When a 2D form of monoclinic Cl4MgZn in No. 12 (1L) is calculated with LDA, the electron affinity (EA) is 3.76 eV.

We ran PBEsol on a 2D form of hexagonal BN in No. 187 (3 ML) and found that its electron affinity (EA) is 1.53 eV. When BN (cubic, F-43m) is measured, the electron affinity is -0.3 eV.